DFT results

Crystal & Space group & System & Theory & Remark & Result \\
\hline
rutile TiO2 with 4 interstitial H and 1 Ti vacancy in 16 formula units & - & lowest-energy configuration found, relaxed to zero stress, space group Cm, parent rutile axes with a ≤ b & GGA-PBEsol & the same calculation in PBEsol on the r2SCAN+rVV10 structure missed its lab check & ε_∞,aa 6.68; electronic dielectric constant ε_∞ along b 6.68; ε_∞ along c 7.99 \\
reaction Hf(N(CH3)2)2(NH2)* → Hf(N(CH3)2)(NH2)* + N(CH3)2* on Hf/N-terminated HfN(100) & - & - & RPBE//rev-vdW-DF2 & this method puts whole depositions too far uphill; the program warned about an electronic state & energy change of the surface reaction, each species adsorbed on its own -0.20 eV \\
α-cristobalite SiO2(101) with 4.9 single Si-OH groups per nm² & - & reaction O-Hf(C5H5)(NMe2)2* + O3 → O-Hf(NMe2)2(C5H5O3)* (oxidant's insertion; following O-H* + HfCp(NMe2)3 → O-Hf(C5H5)(NMe2)2* + HNMe2; the grafted Hf is bonded to one O of the surface), 1.63 nm² surface cell & rev-vdW-DF2//r2SCAN+rVV10 & not checked against measurements & overall reaction energy, from the separated reactants to the product -0.65 eV; reaction energy ΔE, separated reactants → product, at the most favorable site found -0.83 eV \\
amorphous InGaZnO4 quenched at 270 K/ps & - & O atom (neighbours Ga at 1.79 Å (which has 4 O), Ga at 1.82 Å (4 O), In at 2.55 Å (4 O); 2.3 Å from the defect) at an O vacancy (charge 0; the missing O was bonded to 2 In and 1 Ga; nearest metals In at 1.0 Å, In at 2.2 Å, Ga at 2.9 Å, Ga at 3.4 Å and Zn at 3.7 Å), smeared by 1 eV, energy axis anchored to the peak position measured for ZnO & r2SCAN with a full core hole & such values missed their lab check; a learned potential made the glass; the structure isn't a minimum in HSE06 & photon energy at which the O K-edge absorption cross section first reaches 0.25 Mb 531.80 eV; E_centroid (O K-edge XAS, 528–548 eV) 538.48 eV; O K-edge NEXAFS peak position (1st of 3) 534.5 eV; absorption peak position E_peak at the O K edge (peak 2 of 3) 540.4 eV; energy position of peak 3 of 3 in the O K-edge absorption spectrum 543.3 eV \\
amorphous Al3Ta & - & melt-quenched, atoms at rest & PBEsol + Kubo-Greenwood & the same calculation in r2SCAN missed its lab check on glasses; a learned potential made the glass & ρ_0 166 μΩ cm \\
In2O3 with an amorphous structure & - & O atom (bonded to 4 In; 3.80 Å from the defect) at interstitial H (charge +1; as a hydroxyl; nearest metals In at 2.6 Å, In at 2.8 Å, In at 2.9 Å, In at 3.2 Å and In at 3.3 Å) & r²SCAN & such values missed their lab check; a learned potential made the glass & ¹⁷O C_Q -3.35 MHz; asymmetry parameter η of the electric field gradient tensor 0.44 \\
isolated Mo adatom on Ag(100) & - & - & r2SCAN+rVV10 & this method missed its lab check on barriers & lowest hopping diffusion barrier 0.452 eV; activation barrier for atomic exchange between the adatom and the surface layer 0.662 eV \\
ZnSe & F-43m & coherent twin boundary on (111), a rotation twin, under 3% compressive strain along the plane's normal, counting the work against that constant stress & r²SCAN & not checked against measurements & planar fault energy 14.3 mJ/m² \\